Computed values

- the reaction Rh(Me-amd)(CO)2* → Rh(CH3NC(CH3)NCH2)(CO)2* + H* on Rh(111) precovered with 7.6 CO per nm², 1.57 nm² cell, Me-amd: N,N'-dimethylacetamidinate: optB88-vdW//rev-vdW-DF2 (remark: the same calculation in rev-vdW-DF2 missed its lab check on clean surfaces' barriers; any barrier to entering the layer is left out) E_TS − E(gas-phase reactant) -2.21 eV
- the reaction Ru(C6H6)(chd)* → Ru(C6H6)* + chd* on Al-terminated RuAl(100) precovered with 6.2 CH3 per nm², 1.61 nm² cell, chd: 1,3-cyclohexadiene: RPBE//rev-vdW-DF2 (remark: the path may rise further; only an estimate, as no saddle converged; further bonds break past the saddle) E_TS − E(gas-phase reactant) 6.35 eV
- reaction MoHCp(CO)3* → MoHCp(CO)2* + CO* on Mo(110) precovered with 11.4 O per nm², surface cell area 1.75 nm²: optB88-vdW//rev-vdW-DF2 (remark: the same calculation in rev-vdW-DF2 missed its lab check on clean surfaces' barriers; the layer has a lower arrangement that the search missed) E_TS − E(gas-phase reactant) -2.30 eV, E_TS(covered) − E_TS(clean), both relative to the gas phase 2.92 eV
- bond scission in adsorbed CH3F yielding CH3* + F* on the Ni/Si termination of NiSi(010) (Miller indices for b < a < c): RPBE//rev-vdW-DF2 (remark: a structure isn't fully relaxed) E_TS − E(gas-phase reactant) 0.80 eV
- the reaction CH3CH2OH* → CH2CH2OH* + H* on Ru(0001) precovered with 2.9 CH2CHCH2 per nm², 1.02 nm² cell: RPBE//rev-vdW-DF2 (remark: any barrier to entering the layer is left out) E_TS − E(gas-phase reactant) 1.66 eV
- the reaction IrF6* → IrF5* + F* on Al/Ir-terminated IrAl(110) precovered with 7.8 H per nm², 1.02 nm² cell: optB88-vdW//rev-vdW-DF2 (remark: the same calculation in rev-vdW-DF2 missed its lab check on clean surfaces' barriers; the layer rearranges into a higher form than its reference, and a lower one may exist) E_TS − E(gas-phase reactant) -4.69 eV
- reaction NiCl2* → NiCl* + Cl* on Ni-terminated δ-Ni2Si(100) (axes b < a < c) precovered with 5.7 Cl per nm², surface cell area 1.05 nm²: optB88-vdW//rev-vdW-DF2 (remark: the same calculation in rev-vdW-DF2 missed its lab check on clean surfaces' barriers; the saddle has no imaginary mode on a rigid slab) E_TS − E(gas-phase reactant) -2.50 eV, E_TS(covered) − E_TS(clean), both relative to the gas phase 1.04 eV
- surface reaction Si3H8* → SiH3SiH2SiH2* + H* on the silicon-terminated (111) face of C54-phase TiSi2 at an initial N(CH3)2 coverage of 3.7 per nm², surface cell area 1.36 nm²: RPBE//rev-vdW-DF2 (remark: the surface itself rearranges; the layer rearranges into a higher form than its reference, and a lower one may exist; any barrier to entering the layer is left out) E_TS − E(gas-phase reactant) 2.07 eV
- TaBr5* scission to TaBr4* + Br* on Al-terminated Al3Ta (110) precovered by 7.2 Br nm⁻², surface cell area 1.4 nm²: r2SCAN+rVV10//rev-vdW-DF2 (remark: the same calculation in rev-vdW-DF2 missed its lab check on clean surfaces' barriers; the layer has a lower arrangement that the search missed; the surface itself rearranges; the layer rearranges into a higher form than its reference, and a lower one may exist; may include a further rebuilding of the surface; only an estimate, as no saddle converged) E_TS − E(gas-phase reactant) 0.46 eV
- the reaction Ir(C2H4)2(Cp)* → Ir(cyclo[CCHCHCHCH])(C2H4)2* + H* on Ir(111) precovered with 5.6 CO per nm², 1.61 nm² cell: r2SCAN+rVV10//rev-vdW-DF2 (remark: the same calculation in rev-vdW-DF2 missed its lab check on clean surfaces' barriers; any barrier to entering the layer is left out) E_TS − E(gas-phase reactant) -0.87 eV
- the reaction PtCl2(CO)2* → PtCl2(CO)* + CO* on Si-terminated PtSi(011) (axes b < a < c) precovered with 17.7 Pt per nm², 1.58 nm² cell: RPBE//rev-vdW-DF2 (remark: the surface itself rearranges) E_TS − E(gas-phase reactant) -1.16 eV
- reaction Ni(Me-amd)2* → Ni(Me-amd)* + Me-amd* on Ni(111), Me-amd: N,N'-dimethylacetamidinate: RPBE//rev-vdW-DF2 (remark: the barrier may be too low, as DFT didn't follow the whole path) E_TS − E(gas-phase reactant) 0.61 eV
- elementary step SiCl4* → SiCl3* + Cl* on the Si termination of tetragonal MoSi2(112) at 5.6 nm⁻² I precoverage, surface cell area 1.24 nm²: rev-vdW-DF2 (remark: this method missed its lab check on clean surfaces' barriers; the barrier may be too high, as the path starts above the reactants' lowest state; the surface itself rearranges; the layer rearranges into a higher form than its reference, and a lower one may exist; the search may have missed a lower arrangement of the layer) E_TS − E(gas-phase reactant) 1.83 eV
- reaction Al(N(CH3)2)3* → Al(N(CH3)2)2* + N(CH3)2* on Al-terminated θ-CuAl2(001) precovered with 2.2 hfac per nm², 1.83 nm² cell, hfac: hexafluoroacetylacetonate: r2SCAN+rVV10//rev-vdW-DF2 (remark: the same calculation in rev-vdW-DF2 missed its lab check on clean surfaces' barriers; the layer has a lower arrangement that the search missed; the surface itself rearranges; the layer rearranges into a higher form than its reference, and a lower one may exist; the search may have missed a lower arrangement of the layer) E_TS − E(gas-phase reactant) -0.08 eV
- SiH2I2* dissociation to SiH2I* and I* on the Co/Si-terminated CoSi(100) surface at a preadsorbed Co coverage of 20.5 nm⁻², surface cell area 1.17 nm²: RPBE//rev-vdW-DF2 (remark: further bonds break past the saddle) E_TS − E(gas-phase reactant) 0.08 eV
- reaction AlCpI2* → AlCpI* + I* on Al/Co-terminated CoAl(110): r2SCAN+rVV10//rev-vdW-DF2 (remark: the same calculation in rev-vdW-DF2 missed its lab check; close to its periodic image, so may depend on the cell's size; the slab's lower magnetic state isn't used) E_TS − E(gas-phase reactant) -4.15 eV
- reaction Ni(acac)2* → Ni(CH3C(O)CC(CH3)O)(acac)* + H* on Al/Ni-terminated NiAl(110) precovered with 1.8 CH3CH(CH2)CH3 per nm², 1.64 nm² cell, acac: acetylacetonate: r2SCAN+rVV10//rev-vdW-DF2 (remark: the same calculation in rev-vdW-DF2 missed its lab check on clean surfaces' barriers; any barrier to entering the layer is left out) E_TS − E(gas-phase reactant) -0.19 eV
- elementary step SiH2I2* → SiH2I* + I* on Mo3Si(110) (Si termination) with CO pre-adsorbed at 3.0 per nm², surface cell area 1.35 nm²: RPBE//rev-vdW-DF2 E_TS − E(gas-phase reactant) -0.59 eV, E_TS(covered) − E_TS(clean), both relative to the gas phase 0.13 eV
- elementary step SiH3Cl* → SiH3* + Cl* on NbSi2(10-12) (Si termination) with CH3O pre-adsorbed at 7.8 per nm², surface cell area 1.53 nm²: rev-vdW-DF2 (remark: this method missed its lab check on clean surfaces' barriers; the saddle has no imaginary mode on a rigid slab; the surface itself rearranges; the layer rearranges into a higher form than its reference, and a lower one may exist; the barrier may be too low, as DFT didn't follow the whole path) E_TS − E(gas-phase reactant) 1.56 eV
- the reaction ScBr3* → ScBr2* + Br* on Al/Sc-terminated Al3Sc(111) precovered with 8.6 CH3 per nm², 1.16 nm² cell: rev-vdW-DF2 (remark: this method missed its lab check on clean surfaces' barriers; the barrier may be too high, as the path starts above the reactants' lowest state; the saddle has no imaginary mode on a rigid slab) E_TS − E(gas-phase reactant) 0.27 eV
- the reaction HCl* → Cl* + H* on Si-terminated CoSi2(111) precovered with 5.4 N per nm², 1.12 nm² cell: RPBE//rev-vdW-DF2 (remark: the surface itself rearranges; counts from the reactant's rearranged layer; may include a further rebuilding of the surface; the layer is metastable) E_TS − E(gas-phase reactant) 0.35 eV, E_TS(covered) − E_TS(clean), both relative to the gas phase -0.01 eV
- dissociation step *Co(CH2CHCH2)(CO)3 → *Co(CO)3 + *CH2CHCH2 on the (0001) facet of Co: RPBE//rev-vdW-DF2 (remark: it probably has a faster way to split) E_TS − E(gas-phase reactant) -0.02 eV